Simulation summary

Formula  Space group  Functional  Ti 3d projected DOS at the Fermi level (states/eV per Ti atom)  V 3d projected DOS at the Fermi level (states/eV per V atom)  Pd 4d projected DOS at the Fermi level (states/eV per Pd atom)
PdV2Ti2  I4/mmm  r2SCAN  0.77  1.08  0.16